Simulation summary

[r2SCAN + spin-orbit coupling] Nb5Ge3B (space group P63/mcm), r2SCAN-relaxed structure: ρ₀λ product along a (constant mean free path approximation) = 18.6 ×10⁻¹⁶ Ω m², ρλ along the c axis at constant λ = 13.9 ×10⁻¹⁶ Ω m², resistivity times electron mean free path (same λ for all states, from the directional mean of the conductivity) = 16.7 ×10⁻¹⁶ Ω m²
[harmonic transition-state theory on r2SCAN+rVV10//rev-vdW-DF2] AlF* dissociation to Al* and F* on Al-terminated Al3Ta(110) (remark: the same calculation in rev-vdW-DF2 missed its lab check on barriers): log10 of the rate constant of the forward reaction in s⁻¹ at 200 °C = 10.4, log10 of the rate constant of the forward reaction in s⁻¹ at 300 °C = 10.7, log10 of the rate constant of the forward reaction in s⁻¹ at 400 °C = 10.9, log10 kb (s⁻¹ per site, unit coverages) at 300 °C = 9.5, log10 of the reactive uptake coefficient per gas-surface collision at T = 300 °C = 0.0
[r2SCAN+rVV10] clean Mo(110) surface, reaction EtOH → C2H5O* + H* (by C-H scission; EtOH = ethanol), 1.12 nm² supercell (remark: this method missed its lab check on barriers): ΔE‡ (from the adsorbed state) = 0.70 eV, ETS relative to the separated reactants = -0.39 eV
[r2SCAN-D4//ωB97X-D3(BJ)] the gas-phase dissociative electron attachment e⁻ + WHF2 → WF2 + H⁻ (remark: not checked against measurements; a ground state's spin is unsure): thermochemical onset at 0 K = 2.25 eV
[DFT (r2SCAN)] Al-site Cl at the commensurate Al3Sc(111)/TiN(111) heterointerface, N-terminated on the TiN side, one impurity atom per 0.87 nm², near-coincidence match of 1:4 surface cells, in-plane rotation 0°, misfit accommodated by straining TiN -3.4% and -3.4% (remark: not checked against measurements; an idealized interface, with no sites tried inside the TiN; the fracture surfaces are metastable; the conductor would break within itself first): surface segregation energy of a substitutional solute from bulk Al3Sc onto the Al3Sc fracture surface (< 0 when bound) = -3.37 eV
[scalar-relativistic r2SCAN] isolated neutral Pd–W atom pair, screened-to-unscreened ratio of the internuclear potential, for the lowest state found (remark: not checked against measurements): screening function at r = 0.9 Å = 0.00721, screening function at r = 1 Å = 0.00482
[r2SCAN+rVV10] single Co adatom on Si(111), with one CH3 on each top Si atom, no reaction with the surface (remark: this method missed its lab check; an atom lies within the surface): binding energy relative to the free atom (positive = bound) = 3.12 eV
[r2SCAN with HSE06 band edges] cubic boron phosphide, substitutional silicon impurity at the boron site (remark: a further charge may be stable; this method missed its lab check): highest stable charge state = 1 e, minimum stable charge state = 0.00 e
[PBE0-D3(BJ)] gas-phase reaction Al(NCO)3 → Al(NCO)2 + NCO: Al-N bond distance to the departing ligand in the reactant complex = 1.743 Å, overall Wiberg-Mayer bond order between the leaving ligand and the rest of the complex = 0.77, k_rel (relaxed force constant) of the bond undergoing dissociation = 414 N/m, sum of Bader atomic charges over the leaving ligand in the reactant = -0.84 e, De to unrelaxed fragments = 518 kJ/mol
[HSE06 on r2SCAN geometries] a-InGaZnO (In:Ga:Zn = 4:2:3), Ga atom (bonded to 4 O; 3.74 Å from the defect) at an O vacancy (charge +2; the missing O was bonded to 1 In, 1 Ga and 1 Zn; nearest metals Zn at 2.0 Å, Ga at 2.5 Å, In at 2.5 Å, Zn at 3.2 Å and Ga at 3.6 Å) (remark: such values missed their lab check; a learned potential made the glass): nuclear quadrupole coupling constant C_Q of ⁷¹Ga = -11.5 MHz
[RPBE-D3//r2SCAN+rVV10] ZrCl4 on amorphous HfO2 with 6.7 OH/nm², molecular adsorption, coverage 0.84 nm⁻² (remark: not checked against measurements; one small patch, and a learned potential made the glass; a bond of the surface opens): binding energy to the surface (negative if bound) = -1.97 eV
[transition-state theory on HSE06-D3(BJ)//r2SCAN+rVV10] a-Si3N4 with 4.3 NH2/nm² and 4.3 NH/nm², bis(ethylcyclopentadienyl)ruthenium adsorbed on a full inhibitor layer of acetic acid (bound by AcOH + NH2* → C2H3O2* + NH3; 4.3 per nm²), less one molecule per cell,, at a gas pressure of 10 Pa, in a 1.16 nm² simulation cell (remark: not checked against measurements; one patch of a glass that a learned potential made; the slab has a lower form; with estimated vibrations): log10 of the equilibrium fractional coverage of the molecular (non-dissociated) precursor state at 250 °C, ignoring its reactions = -5.8
[HSE06 on r2SCAN+rVV10 geometries] a free-standing (101) film of 8 cation layers cut from polar orthorhombic (Pca21) Hf0.5Zr0.5O2, polar axis c, Hf and Zr in alternate planes, bare (remark: not checked against measurements; the k-mesh can miss a band edge): bulk-referenced electron affinity (positive polarization face) = 0.60 eV, depth of the bulk conduction band minimum below the vacuum level of the negative polar face = 2.86 eV
[PBE0-D3(BJ)] gaseous BMe2(NHEt): total dipole moment = 1.33 D, energy of the highest occupied molecular orbital = -7.32 eV, computed HOMO-LUMO energy gap = 7.10 eV, ZPVE = 424.5 kJ/mol, standard molar entropy S°_m(298 K) = 381 J/(mol K), wavenumber of the strongest IR-active mode in the harmonic approximation = 1550 cm⁻¹
[ωB97M-V//PBE0-D3(BJ)] gas-phase reaction PtBr3 → PtBr2 + Br (remark: not checked against measurements; spin-orbit coupling is treated only roughly): bond dissociation enthalpy (BDE) at 298 K = 134.6 kJ/mol, reaction free energy at 298 K and 1 bar = 106 kJ/mol, reaction free energy at 500 K and 1 bar = 85 kJ/mol, reaction free energy at 700 K and 1 bar = 64 kJ/mol
[DFT (r2SCAN)] MoC (space group P-6m2), Cu on Mo's site (remark: not checked against measurements): E_sol(Cu), μ_Cu = E_bulk(Cu), μ_Mo = E_bulk(Mo) = 4.16 eV